[r2SCAN+rVV10] In₂HfI₂Br₄ (space group #12): average electron effective mass = 1.60 m_e
[r2SCAN+U] MnScO3 (space group P21/c): average electron effective mass = 2.10 m_e
[r2SCAN meta-GGA] SrCu₂Se₂ (space group #139): average electron effective mass = 0.28 m_e
[r2SCAN meta-GGA] NpO(AsO₄) (space group #15): average electron effective mass = 4.90 m_e
[r2SCAN+rVV10] Na2Ce2US6 (space group C2/m): average electron effective mass = 5.20 m_e
[r2SCAN+U] Mn2PaTaO8 (space group Imm2): average electron effective mass = 1.90 m_e
[r2SCAN meta-GGA] Bi3O3(AsO4) (space group R3m): average electron effective mass = 1.10 m_e
[r2SCAN+rVV10] LaAgTeS (space group R-3m): average electron effective mass = 0.96 m_e